DFT results

Within r2SCAN, the 90° Shockley partial in cubic AlP (F4̄3m, #216) (Burgers vector 1/6⟨112⟩, line along ⟨110⟩, glide plane (111), core structure: glide set, with the double-period reconstruction, dipole array with cores 19 Å apart) (remark: not checked against measurements) is found to have a dislocation core energy per unit length (core radius rc = b), average of the Al and P cores of 0.322 eV/Å, a total energy per unit length of dislocation line, E_core + Eel + ESF, Al/P core average of 0.690 eV/Å, a Kb²/4π of 0.174 eV/Å and a ΔV/L, averaged over the Al and P cores of 0.1 Å³/Å.
The ligand transfer F* + SiCl2(CH3)2 → Cl* + SiFCl(CH3)2, which hands Cl to a top Al atom (originally bonded to 3 O and 3 F) on fluorinated α-Al₂O₃ (0001) surface with an F coverage of 15.3 nm⁻² (surface unit cell of 1.37 nm²) was studied in r2SCAN+rVV10, where its transition-state Bader charge of the reacting F atom equals -0.92 e, its transition-state Bader charge of the reacting Si atom equals 2.86 e and its transition-state Bader charge of the reacting Cl atom equals -0.74 e.